Simulation summary

AFQMC on cohesion (with the RPA's size correction) run on SrAg2S2 (P-3m1, trigonal) finished: E_coh (AFQMC) = 3.70 eV per atom, correlation share of E_coh = 40 %
AFQMC on cohesion (with the RPA's size correction) run on reidite (ZrSiO4) (I41/a, tetragonal) finished: E_coh (AFQMC) = 7.04 eV per atom, correlation share of E_coh = 31 %
AFQMC on cohesion (with the RPA's size correction) run on ilmenite-type LiAsO3 (R-3) finished: E_coh (AFQMC) = 4.37 eV per atom, correlation share of E_coh = 50 %
AFQMC on cohesion (with the RPA's size correction) run on AgCd2F5 (P3m1, trigonal) finished: E_coh (AFQMC) = 3.16 eV per atom, correlation share of E_coh = 32 %
AFQMC on cohesion (with the RPA's size correction) run on LiCdSb (P63mc, hexagonal) finished: E_coh (AFQMC) = 2.22 eV per atom, correlation share of E_coh = 54 %
AFQMC on cohesion (with the RPA's size correction) run on Ba4Bi2O (I4/mmm, tetragonal) finished: E_coh (AFQMC) = 3.84 eV per atom, correlation share of E_coh = 41.9 %
AFQMC on cohesion (with the RPA's size correction) run on Sr2CaF6 (I4/mmm, tetragonal) finished: E_coh (AFQMC) = 5.353 eV per atom, correlation share of E_coh = 23 %
AFQMC on cohesion (with the RPA's size correction) run on LiSbSe2 (R-3m, rhombohedral) finished: E_coh (AFQMC) = 3.12 eV per atom, correlation share of E_coh = 62 %
AFQMC on cohesion (with the RPA's size correction) run on AlSbO3 (R-3, rhombohedral) finished: E_coh (AFQMC) = 5.31 eV per atom, correlation share of E_coh = 39 %
AFQMC on cohesion (with the RPA's size correction) run on In2AlAsS3 (Cm, monoclinic) finished: E_coh (AFQMC) = 3.702 eV per atom, correlation share of E_coh = 41 %
AFQMC on cohesion (with the RPA's size correction) run on Sr3CdS4 (Pmmm, orthorhombic) finished: E_coh (AFQMC) = 4.26 eV per atom, correlation share of E_coh = 30 %
AFQMC on cohesion (with the RPA's size correction) run on Mg4ZnO5 (C2/m) finished: E_coh (AFQMC) = 4.88 eV per atom, correlation share of E_coh = 32 %
AFQMC on cohesion (with the RPA's size correction) run on Ga2AlN3 (Cmc21, orthorhombic) finished: E_coh (AFQMC) = 5.014 eV per atom, correlation share of E_coh = 41 %
AFQMC on cohesion (with the RPA's size correction) run on Rb2LiSb (Cmcm, orthorhombic) finished: E_coh (AFQMC) = 2.07 eV per atom, correlation share of E_coh = 49 %
AFQMC on cohesion (with the RPA's size correction) run on CaCd2P2 (P-3m1, trigonal) finished: E_coh (AFQMC) = 2.82 eV per atom, correlation share of E_coh = 49 %
AFQMC on cohesion (with the RPA's size correction) run on Ba3SrO4 (Pm-3m) finished: E_coh (AFQMC) = 5.117 eV per atom, correlation share of E_coh = 40 %
AFQMC on cohesion (with the RPA's size correction) run on rock-salt SrO (Fm-3m) finished: E_coh (AFQMC) = 5.21 eV per atom, correlation share of E_coh = 36.2 % [experimental value: cohesive energy 5.2 eV per atom (atomization enthalpy at 298 K, from measured heats, thermochemical cycle)]
AFQMC on cohesion (with the RPA's size correction) run on zircon-type YAsO4 finished: E_coh (AFQMC) = 5.77 eV per atom, correlation share of E_coh = 38 %
AFQMC on cohesion (with the RPA's size correction) run on KZnAsO4 (I-4, tetragonal) finished: E_coh (AFQMC) = 4.08 eV per atom, correlation share of E_coh = 44 %
AFQMC on cohesion (with the RPA's size correction) run on As2TeSe2 (C2/m) finished: E_coh (AFQMC) = 2.80 eV per atom, correlation share of E_coh = 86 %
AFQMC on cohesion (with the RPA's size correction) run on rosiaite-type PbSb2O6 finished: E_coh (AFQMC) = 4.349 eV per atom, correlation share of E_coh = 55 %
AFQMC on cohesion (with the RPA's size correction) run on BeSiAsP (Cc, monoclinic) finished: E_coh (AFQMC) = 4.066 eV per atom, correlation share of E_coh = 41 %
AFQMC on cohesion (with the RPA's size correction) run on CaBeSi2As4 (I-4, tetragonal) finished: E_coh (AFQMC) = 3.60 eV per atom, correlation share of E_coh = 46 %
AFQMC on cohesion (with the RPA's size correction) run on ZnAl2S4 (Fd-3m, cubic) finished: E_coh (AFQMC) = 4.216 eV per atom, correlation share of E_coh = 37 %